Simulation summary

* amorphous Si3N4 with 4.3 NH2 and 4.3 NH per nm², reaction N-H* + Ru(PhEt)(Et-chd) → N-Ru(PhEt)(Et-chd·H)* (Ru(PhEt)(Et-chd) = (1-ethyl-1,4-cyclohexadiene)(ethylbenzene)ruthenium), 1.16 nm² cell, gas at 10 Pa: transition-state theory on ωB97M-V//r2SCAN+rVV10 (remark: r2SCAN+rVV10 missed its lab check on sticking probabilities; a lower path may exist; crowded by its periodic images; its edge-sharing tetrahedra may be unusually reactive; one patch of a glass that a learned potential made; the slab has a lower form; with estimated vibrations) log10 of the rate constant of the reaction from the adsorbed state in s⁻¹ (250 °C) -9.0
* gaseous Ti(OMe)4, name: tetramethoxotitanium: ωB97M-V//ωB97X-D3(BJ) Ti 3d share of the extra electron's orbital in the relaxed anion 82 %, O 2p share of the extra electron's orbital in the relaxed anion 7 %, share of the extra electron's orbital in the relaxed anion that lies outside the free atoms' occupied shells 8 %, root-mean-square radius of the extra electron's orbital in the relaxed anion 1.2 Å
* co-substituted orthorhombic HfO2 (space group Pbcn, No. 60) with 3.12% Y occupancy of the cation sites and 1.56% F occupancy of the anion sites, zero external stress, random alloy modelled by one Hf31YO63F SQS: r2SCAN+rVV10 (remark: not checked against measurements) energy relative to the polar Pca21 phase 72.5 meV per formula unit
* TiN(001)/m-HfO2(010)/TiN(001) stack with 7.5 excess O nm⁻² and an interstitial H, interface 1, 10.9 Å between the defect and the outermost electrode plane, in m-phase HfO2, 9.4·10¹³ cm⁻²: hybrid DFT (HSE06) (remark: one site in one model; only one void was searched; not checked against measurements) formation energy at the electrode's Fermi level (against H2 molecules) 0.95 eV
* adsorbate-free Cu(111) against non-crystalline Si3N4 with 4.3 NH2 and 4.3 NH per square nanometre, initial uptake of tetrakis(tert-butoxo)hafnium after the inhibitor 3-hexyne (100 Pa; a full layer wherever it stays), precursor supplied at 10 Pa: transition-state theory on r2SCAN+rVV10 (no better than guessing on published processes) (remark: this method missed its lab check on sticking probabilities; first steps on ideal surfaces, not a film's selectivity; one patch of a glass that a learned potential made; the slab has a lower form; this approach missed its lab check on selectivity; uptake on Cu(111) is rough) log10 of the uptake rate on Cu(111) over that on Si3N4 (250 °C) -21.2, log10 of the uptake rate on Cu(111) over that on Si3N4 (350 °C) -17.6
* first transition state for cleavage of the Si-N bond in the silicon nitride cluster model SiF3-NHSi(OH)3 by aqueous OH⁻, 3 further explicit waters, etchant at 1 mol/L, associative path; at this point: Si-O forms and H transfer: ωB97M-V/SMD//B3LYP-D4 Si-N Wiberg bond order (bond to the leaving group) 0.86, intrinsic atomic orbital charge on the central Si 2.04 e, intrinsic atomic orbital charge on the leaving N -1.23 e, Si-O Wiberg bond order (forming bond) 0.11
* bare (110)-oriented molybdenum surface, C atom (in C12H11Mo; bonded to 2 C and Mo, and to 2 Mo of the surface) of reacted Mo(C6H6)2 (split into C12H11Mo (on Mo) and H (on Mo)), coverage 0.89 × 10¹⁴ cm⁻²: r2SCAN on r2SCAN+rVV10 geometries (remark: other products may be lower) Bader charge of C (ground state) -0.36 e, Bader charge of C (with the core hole, counting its charge) -1.23 e, adsorbate's gain of Bader electrons with the core hole (which overstates the charge transfer) 0.92
* beta-ZrNiH [Cmcm, #63], geometry optimized at the r²SCAN level, axis convention a < c < b: r2SCAN + Boltzmann transport with a constant mean free path (remark: this method missed its lab check; the bands' parts of the mean Hall coefficient nearly cancel, so unequal scattering could change even its sign; so anisotropic that a polycrystal's value can lie far from the mean) apparent carrier density from the size of the mean Hall coefficient at 295 K 9.88 ×10²² cm⁻³, Hall mobility at 295 K per nm of mean free path 0.595 cm²/(V s)
* amorphous oxide of In and Zn in the atomic ratio 1:3, Zn atom (bonded to 4 O; 3.35 Å from the defect) (the higher in coupling of 2 such) at an O vacancy (charge +2; the missing O was bonded to 1 In and 3 Zn; nearest metals Zn at 1.7 Å, In at 2.0 Å, Zn at 2.6 Å, Zn at 3.1 Å and Zn at 3.2 Å): DFT (r2SCAN) (remark: such values missed their lab check; a learned potential made the glass) quadrupole coupling C_Q of ⁶⁷Zn 16.9 MHz, field-gradient asymmetry η 0.59
* substitutional N on the Rh site 0.5 Å below the Si-terminated (011) surface of MnP-type RhSi, indexed with b < a < c, N off-site after relaxation: rev-vdW-DF2 (remark: this method missed its lab check on pure metals) substitution energy (N taken from gaseous NH3 minus 3/2 H2, Rh returned to solid Rh) 2.68 eV, segregation energy (from the like site 3.3 Å deep, negative if this site is favored) -0.50 eV
* a-InGaZnO4 at a low density of 5.53 g/cm³, Ga atom (bonded to 4 O; 2.60 Å from the defect) at interstitial H (charge -1; as a hydroxyl; nearest metals In at 2.5 Å, Ga at 2.5 Å, Ga at 2.6 Å, Zn at 2.6 Å and In at 3.1 Å): LAK on r2SCAN geometries (remark: such values missed their lab check; a learned potential made the glass; metals trap two of the electrons, and in HSE06 such forms are almost never as stable as charge +1; includes a lasting rearrangement of the glass) quadrupole coupling C_Q of ⁷¹Ga -15.8 MHz
* wurtzite gallium mononitride, sodium-on-gallium substitution, charge -1, spin 1/2, about Cs symmetry, nucleus: Ga with 4 N at 1.94 to 1.96 Å, 3.44 Å from the atom with the most spin, mean of 2 alike: DD-PBE0 on HSE06 geometries (remark: the isotropic part lacks core polarization) isotropic ⁶⁹Ga hyperfine coupling a -4.94 MHz, axial ⁶⁹Ga hyperfine coupling b (A∥ = a + 2b) 0.41 MHz
* interstitial H in amorphous In-Ga-Zn oxide (In:Ga:Zn = 2:2:1), Fermi level at the conduction band minimum, against ½H2: HISS (remark: a learned potential made the glass; the activation energy is too high, to judge by measurements) standard deviation over samples of the lowest formation energy plus long-range migration barrier (charge +1) 0.14 eV
* 2H-tungsten(IV) selenide [P6_3/mmc, #194], nitrogen-on-selenium substitution neighboring a missing selenium atom, 2H structure, lattice parameters fixed at measured values, net charge -1: DFT (r2SCAN) (remark: the ground state's spin is unsure) Bader charge of W (one atom 3.6 Å from the defect's centre) 1.29 e, Bader charge of Se (one atom 3.6 Å from the defect's centre) -0.52 e, Bader charge of Se (mean over 2 atoms 4.2 Å from the defect's centre) -0.58 e, Bader charge of Se (mean over 2 atoms 4.3 Å from the defect's centre) -0.57 e, Bader charge of Se (one atom 4.8 Å from the defect's centre) -0.58 e, Bader charge of Se (one atom 4.9 Å from the defect's centre) -0.57 e
* nickel monoaluminide [Pm-3m, #221], random distribution of interstitial nitrogen, defect-to-lattice-site ratio 11.8:100: r2SCAN on PBEsol geometries rough share of the projected density of states at the Fermi level (on Ni) 88 %, rough share of the projected density of states at the Fermi level (on Al) 6 %, rough share of the projected density of states at the Fermi level (on N) 6 %
* hydroxylated monoclinic HfO2(-111), with 2.3 terminal OH and 2.3 bridging OH per nm², band of the skeletal bend at C bonded to two C and N (mixed with the skeletal bend at CH bonded to two C; the 2nd highest in wavenumber of 4 such; one mode per cell) at the reacting site after the step OH* + aniline → NHPh* + H2O, 1.3 nm² cell: r2SCAN+rVV10 (remark: such values missed their lab check in r2SCAN+rVV10; the product may have lower forms) harmonic wavenumber 558 cm-1